First-principles data

Within PBEsol ΔSCF on r2SCAN geometries, a Hf atom (bonded to 6 O at 2.00 to 2.29 Å; 2.5 Å into the monoclinic HfO2(001) from the electrode's outer plane) in a stack of monoclinic HfO2(001) between TiN(111) electrodes (remark: atoms' shifts narrowly missed their lab check; one small model of the interface; the oxide's binding energies are probably too high) is found to have a Hf 4f XPS binding energy difference (solid vs. Fermi level minus gas-phase HfF4 vs. vacuum level) of -8.82 eV.